Pd_2 cluster on monolayer MoS2, lowest form found, unreacted with the surface | r²SCAN+rVV10 (remark: this method missed its lab check; this method wrongly makes the bulk metal magnetic) | ΔE per atom relative to bulk metal 1.73 eV
2-atom Rh cluster on the bare, p(2×2)-reconstructed Si(100) surface with buckled dimers, lowest form found, including any reaction with the surface | r²SCAN+rVV10 (remark: this method missed its lab check; it reacts with the surface, and a lower structure may well be missing) | ΔE per atom relative to bulk metal 0.31 eV | per-atom atomization energy of the supported cluster, to free atoms and the bare surface 5.48 eV
a 4-atom Rh cluster on α-cristobalite SiO2(101) with 4.9 F per nm², lowest form found, unreacted with the surface | rev-vdW-DF2 (remark: the same calculation in r2SCAN+rVV10 missed its lab check; rests on an intact structure that is metastable against reacting with the surface; a cluster changed between flat and heaped in this method; the flat form isn't level) | ΔE per atom relative to bulk metal 3.08 eV | per-atom atomization energy of the supported cluster, to free atoms and the bare surface 3.03 eV | energy cost of dividing into two surface-bound clusters with 2 and 2 atoms 4.60 eV
a 4-atom Ta cluster on bare TiN(111), ending in Ti, lowest form found, unreacted with the surface | r²SCAN+rVV10 (remark: this method missed its lab check; the slab's magnetism may be an artefact) | ΔE per atom relative to bulk metal 1.20 eV | per-atom atomization energy of the supported cluster, to free atoms and the bare surface 7.11 eV | energy cost of dividing into two surface-bound clusters with 2 and 2 atoms 1.47 eV